| compound | case | functional | internuclear distance of the scissile Si–Si bond to the leaving group [angstrom] | imaginary frequency magnitude [cm-1] |
|---|---|---|---|---|
| the third transition state in the aqueous cleavage of the Si-Si bond of Si(OH)3-SiF3 (a cluster model of silicon) by HF2⁻ | 3 further explicit waters, etchant at 1 mol/L, associative path; at this point: Si-O forms and 2 H transfers | B3LYP-D4/C-PCM | 4.051 | 1067 |